Calculated properties

Formula, Space group, Case, Functional, Remark, Result
RbB4CN3, P63/mmc, -, r2SCAN meta-GGA, -, formation enthalpy -1.01 eV/atom
(110)-oriented GaNaSe2 surface, I4/mcm, alternative slab cut, r2SCAN meta-GGA, may be polar, surface energy per unit area 0.92 J m-2
BiScS3, Pnma, -, r2SCAN+rVV10, -, atomic volume 22.2 Å³/atom
(101)-oriented La2BC surface, P21/m, -, r2SCAN meta-GGA, -, surface energy per unit area 0.65 J m-2
Ga2BeGeAs4, I-4, -, r2SCAN+rVV10, -, calculated E_g 0.83 eV
(02-21)-oriented Pt5Ir3P3 surface, R3m, -, r2SCAN meta-GGA, -, surface energy per unit area 1.52 J m-2
PbK2Si3O9, P63/m, -, r2SCAN meta-GGA, -, mass per unit volume 3.98 g cm⁻³; formation energy ΔE_cp relative to the most competing phases 16 meV per atom; E_coh per atom 5.39 eV/atom
Ga12Mg3As14, P3m1, -, r2SCAN meta-GGA, -, atomic volume 22.6 Å³/atom
Zr18Al7N12, Pmma, -, DFT (PBEsol), -, bulk modulus B_0 181 GPa
Rb7LiHf22Te48, P1, -, r2SCAN+rVV10, -, shear modulus 17 GPa; modulus of elasticity in tension 41 GPa
BiLiS2, R-3m, -, r2SCAN meta-GGA, -, high-frequency dielectric constant ε_∞ (r2SCAN) 8.77
Ir4Si, Cmmm, -, r2SCAN meta-GGA, -, atomic volume 14.6 Å³/atom
Hf18Si11N22, P-62m, -, r2SCAN meta-GGA, -, bulk modulus B_0 183 GPa
SnV2O7, Pa-3, -, G0W0 with the Bethe-Salpeter equation (from r2SCAN), -, lowest direct excitonic transition energy from G₀W₀ and the Bethe–Salpeter equation 3.55 eV
Nb2Se9, P-1, -, r2SCAN+rVV10, -, bulk modulus B_0 21 GPa
Zr4AgHg3, I4/mmm, -, r2SCAN meta-GGA, -, calculated E_g 0.00 eV
CdMg15O16, Im-3m, -, "the study of doping limits (r2SCAN, against HSE06's band edges)", -, p-type doping limit above the VBM 0.24 eV
Sn2O3, R-3, -, "the study of doping limits (r2SCAN+rVV10, against HSE06's band edges)", -, p-type doping limit above the VBM 0.37 eV
CsTa25Te6Se4, P-4, -, r2SCAN+rVV10, -, mass per unit volume 11.11 g cm⁻³; E_coh per atom 6.85 eV/atom; DOS(E_F) 0.666 per eV per atom
AgInSnSe2S2, Imma, -, G0W0 with spin-orbit coupling, -, calculated E_g 1.11 eV
(101)-oriented Sn4FeMn surface, P4/m, slab: large, RPBE, -, ΔE_H (RPBE) 0.11 eV; ΔE_S (RPBE) -0.69 eV; ΔE_H* − ΔE_S* (RPBE) 0.80 eV
AgYTe2, P-421m, -, "the study of doping limits (r2SCAN+rVV10, against HSE06's band edges)", -, p-type doping limit above the VBM -0.11 eV; n-type Fermi-level limit below E_C 0.57 eV; lesser of the p-type doping limit above E_V and the n-type doping limit below E_C -0.11 eV
(131)-oriented Sn6Sb4OTe surface, Cm, -, r2SCAN meta-GGA, -, surface energy per unit area 0.27 J m-2
ScMn4N5, R-3m, V_N⁰ defect, r2SCAN meta-GGA, -, net moment change per monovacancy (ΔM_vac) 0.33 μ_B